Calculated properties

Calculations on the gas-phase dissociative electron attachment e⁻ + AlCpH → AlH + Cp⁻ with PBE0-D3(BJ)//ωB97X-D3(BJ) (remark: not checked against measurements) yield a reaction threshold energy from thermochemistry at 0 K of 0.56 eV.
Calculations on the polar dissociation of an isolated PH(CF3) molecule by electron impact to isomerized P(CF3)⁺ and H⁻ with B2GP-PLYP-D3(BJ)//ωB97X-D3(BJ) (remark: not checked against measurements) yield a reaction threshold energy from thermochemistry at 0 K of 10.87 eV.
With CCSD(T)//ωB97X-D3(BJ), we obtain for the gas-phase ion-pair formation e⁻ + InMeBr → InMe⁺ + Br⁻ + e⁻ (remark: not checked against measurements) a reaction threshold energy from thermochemistry at 0 K of 6.33 eV.
With ωB97M-V//ωB97X-D3(BJ), we obtain for the dipolar dissociation (DD) channel e⁻ + InCl2(NiPr2) → Cl⁻ + [InCl(NiPr2)]⁺ + e⁻ (gas phase) (remark: not checked against measurements) a reaction threshold energy from thermochemistry at 0 K of 6.91 eV.
With PBE0-D3(BJ)//ωB97X-D3(BJ), we obtain for the gas-phase dissociative ionization e⁻ + Hf(NMe2)2(NEtMe) → Hf(NMe2)2 + NEtMe⁺ (rearranged) + 2 e⁻ (remark: not checked against measurements) a reaction threshold energy from thermochemistry at 0 K of 9.01 eV.
Calculations on the gas-phase dissociative electron attachment e⁻ + MoF2Cl3 → MoF2Cl2⁻ + Cl with PBE0-D3(BJ)//ωB97X-D3(BJ) (remark: not checked against measurements) yield a reaction threshold energy from thermochemistry at 0 K of -0.20 eV.
Calculations on the breakup of a free P(SiH3) molecule into atomic phosphorus and SiH3⁻ on electron capture with B2GP-PLYP-D3(BJ)//ωB97X-D3(BJ) (remark: not checked against measurements) yield a reaction threshold energy from thermochemistry at 0 K of 1.35 eV.
With ωB97M-V//ωB97X-D3(BJ), we obtain for the gas-phase dissociative ionization e⁻ + SiMeI3 → SiMeI2 + I⁺ + 2 e⁻ (remark: not checked against measurements) a reaction threshold energy from thermochemistry at 0 K of 13.36 eV.